First-principles data

According to DFT-r2SCAN, Sr2MgWO6 (I4/m) (remark: doubtful: it includes the strain energy of another functional's geometry) has an enthalpy of formation of -3.05 eV per atom.

According to DFT-PBE, Al6 Ni1 Si4 Tm2 (R-3m) has an enthalpy of formation of -0.40 eV per atom.

At the DFT-PBE level, As1 Mn1 Pt1 (F-43m) shows an enthalpy of formation of -0.29 eV per atom.

According to SevenNet-0 (machine-learned potential), C3 Ge3 Pb1 Si5 (Cm) has an enthalpy of formation of 0.23 eV per atom.

At the DFT-PBE level, CdHg2S3 (Imm2) (remark: doubtful: it includes the strain energy of another functional's geometry) shows an enthalpy of formation of -0.33 eV per atom.

According to DFT-PBEsol, N1 Ti1 (P63/mmc) has an enthalpy of formation of -1.66 eV per atom. Measurements on N1 Ti1 (NaCl type, Fm-3m) find a formation enthalpy of -336.6 kJ/mol.

According to DFT (LDA), Ga1 In5 N6 (P-6m2) (remark: doubtful: it includes the strain energy of another functional's geometry) has an enthalpy of formation of -0.11 eV per atom.

At the DFT-PBE level, B3 Er2 Ni17 (R-3m) shows an enthalpy of formation of -0.18 eV per atom.

At the RPBE+D3 level, Cd5 O6 Zn1 (P-3m1) (remark: doubtful: it includes the strain energy of another functional's geometry) shows an enthalpy of formation of -1.01 eV per atom.

At the DFT-PBEsol level, Ba1 Ga1 Li1 P2 (I-4m2) shows an enthalpy of formation of -0.83 eV per atom.

According to PET-OMAD-S (machine-learned potential), C5 Ge2 Si6 Zr1 (R3m) has an enthalpy of formation of 0.11 eV per atom.

At the PET-MAD-S 1.6 (machine-learned potential) level, Al2 In1 Sb3 (Imm2) shows an enthalpy of formation of -0.25 eV per atom.

At the MACE-MPA-0 (machine-learned potential) level, HfTiTaN3 (P-3m1) (P-3m1 order with 0% unlike pairs) shows an enthalpy of formation of -1.51 eV per atom.

At the SevenNet-0 (machine-learned potential) level, orthorhombic ZnSiN2 shows an enthalpy of formation of -0.83 eV per atom.

At the DFT (LDA) level, As1 B3 P2 (P3m1) shows an enthalpy of formation of -0.31 eV per atom.

According to SevenNet-0 (machine-learned potential), Li2PbO2 (C2/c) has an enthalpy of formation of -1.45 eV per atom.